First-principles data

We ran r2SCAN + one-dimensional multiphonon theory with HSE06 coupling on a silicon self-interstitial in 4H-SiC (P6<sub>3</sub>mc) (total magnetization (μB): 1 for q = -1, 0 for q = -2) (remark: one charge is never the lowest (negative U); the carrier changes its orbital on the way; such values missed their lab check badly, and real capture can be far faster) and found that its direct multiphonon electron capture cross-section at 300 K, charge state -1 is 6.5e-18 cm². We ran DD-r2SCAN + one-dimensional multiphonon theory with HSE06 coupling on a vacancy of Ga in wurtzite GaN (P63mc) (net spin 1 μB at charge -2 and 0 μB at charge -3) (remark: such values missed their lab check badly, and real capture can be far faster) and found that its direct multiphonon electron capture cross-section at 300 K, charge state -2 is 8.1e-21 cm². We ran HSE06 + one-dimensional multiphonon theory on a silicon antisite on the nitrogen site adjacent to a vacancy on the nitrogen sublattice in beta-Si<sub>3</sub>N<sub>4</sub> (at N sites with 3 Si neighbors (average 1.73 Å) and 3 Si neighbors (average 1.74 Å), spin moment 1 μB in the +1 charge state and 0 μB in the 0 charge state, with the +1 charge state in a metastable structure) (remark: such values missed their lab check badly, and real capture can be far faster) and found that its σ<sub>p</sub>(T = 300 K) for direct multiphonon capture of a hole at a defect of charge 0 is 9.8e-16 cm², its σ<sub>p</sub>(T = 150 K) for direct multiphonon capture of a hole at a defect of charge 0 is 1.1e-15 cm², its σ<sub>p</sub>(T = 450 K) for direct multiphonon capture of a hole at a defect of charge 0 is 1.1e-15 cm², its C<sub>p</sub> (300 K, direct multiphonon capture, defect charge q = 0 before capture) is 1.1e-08 cm³/s and its activation energy of the hole capture cross section near 300 K for charge state 0 is 0.00 eV. When a sulfur-on-oxygen substitution in InGaZnO<sub>4</sub> (P2/m) (ordered cation arrangement, at the O site with 2 Ga and 2 Zn nearest neighbours, mean distance 2.03 Å, net magnetization 1 μB in charge state +1 and 0 μB in charge state 0, metastable structure in charge state 0) is calculated with DD-r2SCAN + one-dimensional multiphonon theory with HSE06 coupling (remark: one charge is never the lowest (negative U); other routes probably dominate; depends on where the coupling is taken; such values missed their lab check badly, and real capture can be far faster), the direct multiphonon electron capture cross-section at 300 K, charge state +1 is 2e-24 cm². We ran HISS + one-dimensional multiphonon theory with HSE06 coupling on interstitial H in diamond cubic Si (Fd-3m) (net spin 0 μB at charge +1 and 1 μB at charge 0) (remark: one charge is never the lowest (negative U); from an extrapolated curve; other routes probably dominate; such values missed their lab check badly, and real capture can be far faster) and found that its direct multiphonon electron capture cross-section at 300 K, charge state +1 is 1.2e-14 cm². When an osmium-on-silicon substitution in α-quartz SiO<sub>2</sub> (P3<sub>2</sub>21) (total magnetic moment 3 μB for q = -1 and 2 μB for q = -2, metastable configuration at q = -1) is calculated with HISS + one-dimensional multiphonon theory with HSE06 coupling (remark: the repulsion is overstated; depends on where the coupling is taken; such values missed their lab check badly, and real capture can be far faster), the direct multiphonon electron capture cross-section at 300 K, charge state -1 is 5.8e-24 cm². When substitutional osmium in cubic diamond (C) (total magnetization (μB): 1 for q = +1, 0 for q = 0) is calculated with HSE06 + one-dimensional multiphonon theory (remark: from an extrapolated curve; other routes probably dominate; such values missed their lab check badly, and real capture can be far faster), the σ<sub>p</sub>(T = 300 K) for direct multiphonon capture of a hole at a defect of charge 0 is 2.2e-23 cm², the σ<sub>p</sub>(T = 150 K) for direct multiphonon capture of a hole at a defect of charge 0 is 3e-23 cm², the σ<sub>p</sub>(T = 450 K) for direct multiphonon capture of a hole at a defect of charge 0 is 2.2e-23 cm², the C<sub>p</sub> (300 K, direct multiphonon capture, defect charge q = 0 before capture) is 3.3e-16 cm³/s and the activation energy of the hole capture cross section near 300 K for charge state 0 is -0.01 eV. We ran HSE06 + one-dimensional multiphonon theory on a strontium-on-hafnium substitution adjacent to an interstitial hydrogen atom in monoclinic HfO<sub>2</sub> (total magnetization (μB): 0 for q = +1, 1 for q = 0) (remark: one charge is never the lowest (negative U); the host also self-traps holes; from an extrapolated curve; other routes probably dominate; such values missed their lab check badly, and real capture can be far faster) and found that its σ<sub>p</sub>(T = 300 K) for direct multiphonon capture of a hole at a defect of charge 0 is 4.6e-24 cm², its σ<sub>p</sub>(T = 450 K) for direct multiphonon capture of a hole at a defect of charge 0 is 2.5e-22 cm², its C<sub>p</sub> (300 K, direct multiphonon capture, defect charge q = 0 before capture) is 3e-17 cm³/s and its activation energy of the hole capture cross section near 300 K for charge state 0 is 0.30 eV. We ran HISS + one-dimensional multiphonon theory with HSE06 coupling on an arsenic-on-oxygen substitution in β-Ga<sub>2</sub>O<sub>3</sub> (C2/m) (O site surrounded by 4 Ga atoms averaging 2.01 Å away, m<sub>tot</sub>(q = +3) = 0 μB, m<sub>tot</sub>(q = +2) = 1 μB, q = +2 not in its ground-state configuration) (remark: it has rearranged away from the named sites; one charge is never the lowest (negative U); the carrier changes its orbital on the way; from an extrapolated curve; other routes probably dominate; such values missed their lab check badly, and real capture can be far faster) and found that its direct multiphonon electron capture cross-section at 300 K, charge state +3 is 1.1e-15 cm². We ran DD-r2SCAN + one-dimensional multiphonon theory with HSE06 coupling on a vacancy on the phosphorus sublattice in InP (total magnetization (μB): 1 for q = 0, 0 for q = -1) (remark: one charge is never the lowest (negative U); from an extrapolated curve; other routes probably dominate; such values missed their lab check badly, and real capture can be far faster) and found that its σ<sub>p</sub>(T = 300 K) for direct multiphonon capture of a hole at a defect of charge -1 is 6.1e-19 cm². When interstitial H in wurtzite AlN (P63mc) (net spin 1 μB at charge 0 and 0 μB at charge -1) is calculated with HSE06 + one-dimensional multiphonon theory (remark: one charge is never the lowest (negative U); such values missed their lab check badly, and real capture can be far faster), the direct multiphonon electron capture cross-section at 300 K, charge state 0 is 4.6e-19 cm², the direct multiphonon electron capture cross-section at 150 K, charge state 0 is 2.6e-19 cm², the direct multiphonon electron capture cross-section at 450 K, charge state 0 is 1.4e-18 cm², the nonradiative electron capture coefficient at 300 K, direct multiphonon emission, for a center initially in charge state 0 is 9.8e-12 cm³/s and the activation energy of the electron capture cross-section near 300 K, charge state 0 is 0.05 eV. When a vacancy of Ge in zinc-blende SiGe (F-43m) (an ordered alloy, net spin 1 μB at charge -1 and 2 μB at charge -2) is calculated with HISS + one-dimensional multiphonon theory with HSE06 coupling (remark: the same atoms are lower as another defect; the spin is unsure; a lower electronic state was found; from an extrapolated curve; other routes probably dominate; such values missed their lab check badly, and real capture can be far faster), the σ<sub>p</sub>(T = 300 K) for direct multiphonon capture of a hole at a defect of charge -2 is 1.1e-24 cm². We ran HISS + one-dimensional multiphonon theory with HSE06 coupling on C on Ge's site next to a vacancy of Ge in diamond-cubic Ge (Fd-3m) (net spin 2 μB at charge -2 and 1 μB at charge -3) (remark: the spin is unsure; from an extrapolated curve; such values missed their lab check badly, and real capture can be far faster) and found that its direct multiphonon electron capture cross-section at 300 K, charge state -2 is 8.8e-17 cm².